First-principles data

According to a collision-limit estimate on ωB97M(2)//PBE0-D3(BJ), the gas-phase reaction HfCl2(NMe2)2 → HfCl2(NMe2) + NMe2 (remark: not checked against measurements) has a log10 of the upper-bound first-order rate constant (s⁻¹) in the high-pressure limit at 200 °C of -25.3, a log10 of the upper-bound first-order rate constant (s⁻¹) in the high-pressure limit at 300 °C of -17.5 and a log10 of the upper-bound first-order rate constant (s⁻¹) in the high-pressure limit at 400 °C of -12.1. At the RPBE + defect scattering theory level, oxygen displaced off-center from the silicon lattice site in HfSi2 [Cmcm, #63] (Si 4c site with nearest-neighbor Si at 2.39 Å) (remark: not checked against measurements) shows an orientationally averaged specific residual resistivity (dilute limit) of 45.2 μΩ cm per at.%. According to scalar-relativistic PBE0, an isolated neutral Ni–Rb atom pair (lowest electronic state found, classical scattering, repulsive part of the potential, vs. center-of-mass energy) (remark: not checked against measurements) has a momentum transfer cross-section σmt at a collision energy of 100 eV of 3.69 Å², a momentum transfer cross-section σmt at a collision energy of 300 eV of 2.35 Å², a momentum transfer cross-section σmt at a collision energy of 1000 eV of 1.34 Å² and a momentum transfer cross-section σmt at a collision energy of 3000 eV of 0.691 Å². According to ωB97M-V//ωB97X-D3(BJ), the gas-phase dissociation SnMe(NH2)⁻ → Sn(NH2)⁻ + CH3 (remark: not checked against measurements) has a dissociation energy D_0 of 2.27 eV. At the r2SCAN+rVV10 level, Y-substituted wurtzite Al0.67Sc0.33N (16.7% cation-site substitution) ((0001) film, biaxial strain ε = +3%, one quasi-random cation arrangement in an Al24Sc16Y8N48 cell) shows a cell volume per cation of 25.38 Å3, an axial ratio of 1.360, a mean internal coordinate u of 0.4342 and an average biaxial film stress σf (compressive negative) of 5.6 GPa. According to HSE06+rVV10 on r2SCAN+rVV10 geometries, one Ti atom on free-standing monolayer 1H-MoS2 with O in place of one S of the upper face (remark: not checked against measurements; assumes that the spin changes freely) has a crossing barrier from the upper face to the lower face, with the landed adatom as initial state of 2.29 eV and a permeation barrier through the sheet from the lower side, relative to the adsorption site where the atom lands of 1.22 eV. According to r2SCAN+rVV10, the etch step (*O)SiF3 + PF5(g) → *OPF4 + SiF4(g) (PF5 breaking the last Si-O back bond; once the site has reacted with 1 HF) on α-quartz SiO2(0001) with 9.7 geminal silanols per nm² (1.44 nm² cell) has a theoretical HOMO–LUMO gap of the thin slab before the step, including surface states of 6.26 eV. According to ωB97X-D3(BJ), gaseous Ti(NMe2)(OH) (name: (dimethylamido)(hydroxo)titanium) has a R_Ti–N of 1.909 Å, a R_Ti–O of 1.830 Å and a θ(N–Ti–O) of 141 °. At the DFT-r2SCAN level, Ru substituting for Al at the coincidence interface of RuAl(110) with Si-terminated 3C-SiC(111) (one antisite atom per 1.64 nm², matched at 13:20 surface cells, rotated by 16.1°, SiC strained by 0.8% and -1.3%) (remark: this method missed its lab check; an idealized interface, with no sites tried inside the SiC; the host has moments that may be an artifact) shows a Rice–Wang ΔW_sep per antisite atom, antisite on the RuAl fracture surface (negative = embrittling) of 0.45 eV and a change in the ideal work of separation per unit area, antisite on the RuAl fracture surface of 0.04 J m⁻². According to r2SCAN on r2SCAN+rVV10 geometries, a surface Si atom (bonded to H, Si and Ge, and to C of the adsorbate; 0.1 Å below the adsorbate-free surface's top heavy atom) beside intact adsorbed 1,3-dimethylimidazol-2-ylidene on Si0.5Ge0.5(100)-(2×1), with one H on each dimer atom (coverage 0.82 per nm²) (remark: one random arrangement of the alloy; at best metastable, as a reacted form is lower; a bond of the surface opens) has a Si Bader charge (ground state) of 1.21 e and an atoms-in-molecules (AIM) charge on Si with the core vacancy present and its charge counted of 0.34 e. According to ωB97M-V//ωB97X-D3(BJ), gaseous W(CO)2(NH3) (name: amminedicarbonyltungsten) has a spin multiplicity of the ground state of 3. According to r2SCAN-D4//ωB97X-D3(BJ), the gas-phase dissociative electron attachment e⁻ + Ge(OH)(acac) → Ge(OH) + acac⁻ (acac: acetylacetonato) (remark: not checked against measurements) has a thermochemical onset at 0 K of 1.34 eV. At the binary-encounter-Bethe (BEB) theory on Hartree-Fock orbitals with an ωB97M-V threshold level, gaseous AlH(NHMe) (name: hydrido(methylamido)aluminium) (remark: not checked against measurements) shows a total cross section for ionization by electron impact at 50 eV of 8.83 Å², a total cross section for ionization by electron impact at 70 eV of 9.01 Å², a total cross section for ionization by electron impact at 100 eV of 8.52 Å², a total cross section for ionization by electron impact at 200 eV of 6.50 Å², a total cross section for ionization by electron impact at 500 eV of 3.71 Å² and a total cross section for ionization by electron impact at 1000 eV of 2.22 Å². According to r2SCAN+rVV10, the reaction Si-O + NH3 → Si-NH2 + H-O of one molecule with one Si-O bond in non-crystalline SiO2 with 1 mol of OH per 6 mol of Si (simulation cell Si36O75H6) (unreacted host alone, at one 1.63 Å bond selected for a low saddle-point energy, between the attacked Si (bonded to 4 O) and the leaving O (bonded to 2 Si, bond angle 138°)) (remark: the glass is a bond-switching model) has a Bader charge on the attacked Si atom of 3.26 e and a partial charge (Bader) on the leaving O of -1.63 e. At the DFT-r2SCAN level, Li migration by the vacancy mechanism in Ti5Si3 [P63/mcm] (on Ti's site, paired with a vacancy of Ti) shows a transition-state lithium magnetic moment of 0.02 μB, a relaxation volume ΔV_rel at the transition state of 0.3 Å3, a nearest lithium-titanium distance at the transition state of 2.54 Å and a nearest lithium-silicon distance at the transition state of 2.60 Å. At the PBEsol + transition-state theory with r2SCAN vibrations level, AuAl [P21/m] (0.2 at.% excess Au, cell with β = 92°) (remark: the same calculation in r2SCAN missed its lab check on diffusion in compounds; a lower path may exist) shows a Arrhenius activation energy at 300 °C of the net-transport (not tracer) diffusivity of whole formula units (across (001)) of 1.42 eV, a log10 of the net-transport (not tracer) diffusivity of whole formula units in cm²/s at 100 °C (across (001)) of -23.3, a log10 of the net-transport (not tracer) diffusivity of whole formula units in cm²/s at 300 °C (across (001)) of -16.6 and a log10 of the net-transport (not tracer) diffusivity of whole formula units in cm²/s at 400 °C (across (001)) of -14.8. According to harmonic transition-state theory on RPBE//rev-vdW-DF2, dissociation of cyclic CH(SiH3)CHCHCHCH* into (Cp)* + SiH3* on Si-terminated CoSi2(111) has a log10 of the backward rate constant in site⁻¹ s⁻¹ at 300 °C and unit coverages of -0.8 and a log10 of the reaction probability per gas-surface collision at 300 °C of -17.3. At the r2SCAN + spin-orbit coupling + Boltzmann transport with a constant mean free path level, CaIrSi3 [I4mm, #107] (relaxed using the r2SCAN functional) (remark: the same calculation in r2SCAN missed its lab check) shows a 295 K Hall concentration (unsigned, from the mean Hall coefficient) of 3.90 ×10²² cm⁻³ and a 295 K Hall mobility per nm of MFP of 1.00 cm2/V·s. At the ωB97M-V//ωB97X-D3(BJ) level, the gas-phase dissociation SnMe2Br2⁺ → SnMe2Br⁺ + Br (remark: not checked against measurements) shows a dissociation energy D_0 of 0.91 eV. According to r2SCAN+rVV10, the reaction Si-Si + HF → Si-F + H-Si of one molecule with one Si-Si bond in amorphous SiOₓ with x = 1.75 (modelled as Si40O70) (at one 2.37 Å bond picked for a low transition state, with the attacked Si bonded to 3 O and 1 Si, and the leaving Si to 3 O and 1 Si at angles of 107°, 110° and 112° to the bond, before the molecule comes) (remark: the glass is a bond-switching model) has a Bader charge on the attacked Si atom of 2.45 e and a partial charge (Bader) on the leaving Si of 2.54 e. According to HSE06 on r2SCAN geometries, a Ga atom (bonded to 4 O; 2.83 Å from the defect) at an O vacancy (charge +2; the missing O was bonded to 3 Ga; nearest metals Ga at 2.4 Å, Ga at 2.5 Å, Ga at 2.6 Å, Ga at 2.8 Å and Zn at 3.0 Å) in a-Ga-Zn-O (cation ratio Ga:Zn = 2:1) (remark: such values missed their lab check; a learned potential made the glass; includes a lasting rearrangement of the glass) has a nuclear quadrupole coupling constant C_Q of ⁷¹Ga of 21.4 MHz. At the ωB97X-D3(BJ) level, the abstraction reaction SnCl2 + H → SnCl + HCl in the gas phase shows a bond length r(Sn–Cl) (reactant 1, reacting bond) of 2.35 Å, a Mayer's bond order for the reacting tin-chlorine bond in the first-listed reactant of 1.01 and a Hirshfeld charge q_Sn in reactant 1 of 0.49 e. According to ωB97X-D3(BJ), the transition state of the gas-phase reaction Ru(cyclo[CHCHCHCHN])(EtCp) + Si(NH2)4 → Ru(NHSi(NH2)3)(EtCp) + cyclo[CHCHCHCHNH] (singlet path; second reactant: a molecular model of an amino group; surface modeled: silicon nitride) (remark: another of the model's groups binds in the highest saddle, which may lie too low) has a H···N separation in the nascent bond of 1.21 Å and a H–N Mayer bond order (forming bond) of 0.55. At the PBE0-D3(BJ) level, gaseous Ti(MeCp)(NH2)3 shows a shortest Ti–C bond distance between the central atom and a ligand of 2.366 Å, a longest Ti–C distance from central atom to ligand of 2.427 Å, a coordination bond length Ti-N, central atom to ligand of 1.906 Å, a central Ti atomic charge from intrinsic atomic orbitals of 1.35 e and a Bader charge of the central Ti atom of 2.09 e.